Calculated properties

C16H28N6O16U2 (space group P-1) / DFT-HSE06 / theoretical VBM–CBM gap 3.53 eV
olshanskyite (Ca2[B3O3(OH)6](OH)·3H2O) / DFT-r2SCAN / CB effective mass m_e* at 11° from the a* direction 0.55 m_0 / electron effective mass at 14° from [01−1] 0.57 m_0 / electron effective mass at 25° from [011] 0.60 m_0
B2CdO5Sr (space group C2/c) / r2SCAN shifted to the HSE06 gap / absorption threshold for vertical transitions at α = 1 μm⁻¹ 5.71 eV / theoretical blueshift of the absorption onset from the bandgap 0.61 eV / absorption threshold for vertical transitions at α = 10 μm⁻¹ 6.67 eV / direct absorption coefficient at 589 nm 0.00 per μm / maximum theoretical PV efficiency for a 0.5-micrometer-thick absorber (direct absorption only) 0.0 %
C10H9BrN4S (space group P-1) / r2SCAN+rVV10 / enthalpy of formation 0.05 eV per atom
BaCa3Ga2 (space group Cmmm) / DFT-r2SCAN / ρλ along the worst axis 61.8 ×10⁻¹⁶ Ω m²
FeMoPtRh (space group I-4m2) / DFT-r2SCAN / σ_abs/V for a small spherical nanoparticle in water at λ = 400–700 nm 7.4 μm²/μm³ / σ_abs/V for a small spherical nanoparticle in water at λ = 700–1350 nm 2.9 μm²/μm³
B2CIr2La (space group I4/mmm) / DFT-r2SCAN / unscreened Drude ħω_p 4.79 eV / smallest principal value of unscreened ħω_p 3.67 eV / first (lowest) plasmon energy 15.78 eV / solar absorptance α_s (opaque) 46 % / VLT (10 nm film) 29 % / bandwidth of hyperbolic dispersion 0.00 eV
Ni6Ge2P (space group P-62m) / DFT-r2SCAN / lightness (L*) 80 / CIELAB a* (+ red, − green) 0.00 / b* coordinate in CIELAB colour space 6 / CIELAB chroma 6